With PBE0-D3(BJ), we obtain for the gas-phase reaction CoCl2(NH3) → CoCl2 + NH3 a R(Co-N_LG) in the reactant, LG = leaving group of 2.070 Å, a sum of Wiberg-Mayer bond orders to the leaving ligand of 0.31, a relaxed force constant of the bond that breaks of 116 N/m, a net Bader charge on the leaving group in the reactant of 0.14 e and an electronic dissociation energy with fragments kept at their geometries in the reactant of 133 kJ/mol.
With HSE06 on r2SCAN geometries, we obtain for an In atom (neighbours O at 2.05, 2.13, 2.17 and 2.20 Å; H at 1.82 Å; nearest metal In at 3.24 Å; 1.82 Å from the defect) at interstitial H (charge -1; as H on metal; nearest metals In at 1.8 Å, In at 2.0 Å, In at 2.5 Å, In at 3.3 Å and In at 3.7 Å) in In2O3 in the amorphous state (remark: such values missed their lab check, which had only other elements; a learned potential made the glass; usually not the lowest form at this charge; the sign means little, as η is near 1) a ¹¹⁵In quadrupolar coupling constant C_Q of -138 MHz and a η (EFG) of 0.92.
Calculations on the recoil ejection of F from the surface of dimerized Si(100) (2×1) with a single F chemisorbed on every dimer atom (kick 50° from the outward normal at a random open azimuth to the F atom, which has 1 F-Si bond to the surface and is outermost, 1.18 nm² cell at 0 K) with r2SCAN molecular dynamics (remark: not checked against measurements) yield an estimated asymptotic outward kinetic energy of F for an initial recoil energy of 9.212 eV of 0.26 eV, an estimated asymptotic outward kinetic energy of F for an initial recoil energy of 10.39 eV of 0.74 eV and an estimated asymptotic outward kinetic energy of F for an initial recoil energy of 12.92 eV of 1.74 eV.
With scalar-relativistic Hartree-Fock, we obtain for an isolated pair of neutral Ar and Pd atoms (lowest electronic state found, relative to the separate atoms) (remark: not checked against measurements) a pair interaction energy at an interatomic distance of 1.2 Å of 50.44 eV, a pair interaction energy at an interatomic distance of 1.3 Å of 33.78 eV, a pair interaction energy at an interatomic distance of 1.4 Å of 22.61 eV, a pair interaction energy at an interatomic distance of 1.5 Å of 15.08 eV, a pair interaction energy at an interatomic distance of 1.6 Å of 10.01 eV and a pair interaction energy at an interatomic distance of 1.8 Å of 4.426 eV.
With r2SCAN-D4//ωB97X-D3(BJ), we obtain for the gas-phase dissociation GeEt → Ge + C2H5 (remark: not checked against measurements; an atom's spin-orbit lowering may be too small) a ΔE_diss(0 K) of 2.30 eV.
Calculations on gaseous SnCpCl3⁺ (doublet, cation of: trichloro(cyclopentadienyl)tin) with ωB97X-D3(BJ) yield a greatest angle between the Sn–Cl and Sn–Cp vectors of 115 degrees.
Calculations on a single NH3 molecule on a suspended graphene membrane with one hydrogen-passivated pore (ten atoms of two fused rings removed, 8 edge sites, one H per site) with rev-vdW-DF2 on r2SCAN+rVV10 geometries (remark: r2SCAN+rVV10 missed its lab check on the few such cases measured) yield a physisorption binding energy Eb (negative for a bound state) of -0.310 eV.
Calculations on an antiparallel bilayer of PtSe2 on SnS2 in AbC BaC stacking (sites lettered from the bottom, anions in capitals, strained to a common lattice) with HSE06 on r2SCAN+rVV10 geometries (remark: not checked against measurements) yield a Γ-point valence band edge referenced to the upper vacuum level of -6.064 eV, a VBM weight on layer 1 from the bottom of 0.00 %, a VBM weight on layer 2 from the bottom of 100 %, an energy of the conduction band bottom at M with the top-side vacuum level set to zero of -5.120 eV, a CBM weight on layer 1 from the bottom of 98 % and a CBM weight on layer 2 from the bottom of 2 %.
With B2GP-PLYP-D3(BJ)//ωB97X-D3(BJ), we obtain for the gas-phase dissociative electron attachment e⁻ + Ir(MeCp)(CO) → Ir(MeCp)⁻ + CO (remark: not checked against measurements; a ground state's spin is unsure) a thermodynamic energy threshold E_thr at 0 K of 2.04 eV.
With r2SCAN+rVV10, we obtain for wurtzite AlN co-doped with Sr (8.33% of cation sites) and Ge (8.33% of cation sites) (stress-free, one quasi-random Al40Sr4Ge4N48 cell) a mean Z* of N normal to the c axis of -2.58 e and an average Born effective charge of N along the c axis of -2.72 e.
With r2SCAN with semicore states, we obtain for an O atom (bonded to 2 In and 2 Zn at 1.99 to 2.18 Å) (the lower in coupling of 2 such) in amorphous In-Zn oxide (In:Zn = 1:3) (defect-free, quenched sample 3) (remark: such values missed their lab check; a learned potential made the glass) a ¹⁷O C_Q of -1.88 MHz.
With DFT (LDA), we obtain for w-Al0.75Sc0.25N:B with B at 8.33% of cation sites ((0001) film at +3% biaxial strain, one quasi-random Al32Sc12B4N48 cell, lowest unconstrained path found for polarization reversal in 48 formula units) (remark: not checked against measurements) an energy barrier to polarisation reversal, ΔEb of 26.9 meV per formula unit.
Calculations on MgPt5P in P4/mmm (r2SCAN structure) with HSE06 + Boltzmann transport with a constant mean free path (remark: the same calculation in r2SCAN missed its lab check) yield a Hall carrier density at 295 K from the absolute value of the average Hall coefficient of 1.62 ×10²² cm⁻³ and a Hall-effect mobility at 295 K per nm of carrier mean free path of 2.41 cm² V⁻¹ s⁻¹.
Calculations on SiI3CH2CHCH2 on the Si-terminated (111) surface of NiSi2 with r2SCAN+rVV10//rev-vdW-DF2 (remark: the same calculation in rev-vdW-DF2 missed its lab check on binding energies) yield a harmonic Gibbs free energy of adsorption at 10 Pa and 200 °C of 0.15 eV, a harmonic Gibbs free energy of adsorption at 10 Pa and 300 °C of 0.48 eV and a harmonic Gibbs free energy of adsorption at 10 Pa and 400 °C of 0.80 eV.
Calculations on Ti substituting for Al in ScAl7N8 in Cm (an ordered alloy, on the 2a site with 4 N neighbours at a mean 1.91 Å) with DD-RSH-CAM (remark: less sure for a partly filled d or f shell; this method missed its lab check) yield an ε(0/+) − Ev of 3.78 eV, an Ec − ε(0/+) of 2.24 eV, an ε(-/0) − Ev of 5.34 eV and an Ec − ε(-/0) of 0.67 eV.
Calculations on the gas-phase electron-impact dissociative ionization SiFClBrI + e⁻ → Cl⁺ + SiFBrI + 2e⁻ with CCSD(T)//ωB97X-D3(BJ) (remark: not checked against measurements) yield a thermodynamic energy threshold E_thr at 0 K of 17.51 eV.